First-principles data

| crystal | symmetry | measured | theory | remark | result |
|---|---|---|---|---|---|
| tetragonal In2GeIBrCl2 | I4mm | - | r²SCAN+rVV10 | - | hole eff. mass (ab plane) 0.14 m0; mh* (∥ c) 1.1 m0 |
| monoclinic Ag2CuTe2S6 | C2/m | - | r2SCAN | - | computed band gap 0.00 eV |
| orthorhombic K3Mn2Br3Cl4 | Immm | - | r²SCAN+U+rVV10 | - | energy above the convex hull 45 meV/atom; density 2.94 g/cm³ |
| triclinic C6H12CoN8O8 | P-1 | - | r²SCAN+rVV10 | - | O–H nearest-neighbor distance 0.97 Å; C–H nearest-neighbor distance 1.08 Å; C–N nearest-neighbor distance 1.16 Å; O–N nearest-neighbor distance 1.23 Å; Co–O nearest-neighbor distance 2.03 Å |
| cubic Sr4BiTe3 | Pm-3m | - | r²SCAN+rVV10 | metallic, and in good metals electrons carry most of the heat | bulk/shear modulus ratio 2.04; longitudinal speed of sound 3.28 km s⁻¹; sound velocity vT (shear mode) 1.79 km s⁻¹; vm 1.99 km s⁻¹; T_Debye 177 K; minimal lattice thermal conductivity (k_min) 0.34 W m⁻¹ K⁻¹ |
| hexagonal Sr4OCl6 | P63mc | density 3.44 g/cm³ (hexagonal, directly measured density) | r²SCAN+rVV10 | - | G-modulus 16.9 GPa; Young's modulus (Y) 44.6 GPa; Poisson's ratio 0.32; density 3.48 g/cm³; bulk modulus under hydrostatic loading 41.4 GPa; universal anisotropy factor AU 0.06 |
| triclinic BaFeSn2F8 | P-1 | - | r²SCAN+U | - | energy above the convex hull 80 meV/atom; density 4.94 g/cm³; formation energy E_f calculated with spin–orbit coupling (SOC) -2.830 eV per atom |
| monoclinic CsInPu2Cl8 | P2/m | - | r²SCAN+rVV10 shifted to the HSE06 gap | - | real part of the refractive index at 589 nm with the electric field 29° off the a axis 1.68; refractive index along the b axis at 589 nm 1.76; 589 nm refractive index for polarization 27° off the c-axis 1.80 |